First-principles data

We ran EAM (force field) on AgZr3 [Pm-3m, cubic] (-1.5% biaxial strain in the (001) plane, other dimensions held) (remark: without LO-TO splitting) and found that its ω_max(Γ) is 211 cm-1.

We ran MACE-MPA-0 (machine-learned potential) on Sn2ZnCdO6 [R3, rhombohedral] (remark: without LO-TO splitting) and found that its ω_max(Γ) is 585 cm-1.

We ran MACE-MPA-0 (machine-learned potential) on SnLi2Pb [Fm-3m, cubic] (remark: without LO-TO splitting) and found that its ω_max(Γ) is 248 cm-1.

We ran SevenNet-l3i5 (machine-learned potential) on FeCoNi2 [C2/m] (remark: without LO-TO splitting) and found that its ω_max(Γ) is 318 cm-1.

When TiHf5N6 [C2/m, monoclinic] is calculated with MACE-MPA-0 (machine-learned potential) (remark: without LO-TO splitting), the ω_max(Γ) is 491 cm-1.

When Tl3SbTe3 [R3m, rhombohedral] is calculated with DFT (PBEsol) (remark: without LO-TO splitting), the ω_max(Γ) is 154 cm-1.

We ran MACE-MPA-0 (machine-learned potential) on L12 Pt3Ti [Pm-3m, cubic] (-2.4% biaxial strain in the (001) plane) (remark: without LO-TO splitting) and found that its ω_max(Γ) is 203 cm-1.

We ran DFT (PBEsol) on Al2GaInO6 [P-3m1, trigonal] (remark: without LO-TO splitting) and found that its ω_max(Γ) is 746 cm-1.